Computed values

NiNbO4 in C2/m by r2SCAN+rVV10 → atomic volume 12 Å³/atom